{"formula": "orthorhombic Au2AgZn", "sg": "Cmmm, no. 65", "xc": "LDA", "average volume per atom [A^3/atom]": 16}
{"formula": "MgYAlSi2", "sg": "P3m1", "xc": "r2SCAN", "remark": "without LO-TO splitting", "top zone-centre optical mode [cm^-1]": 367}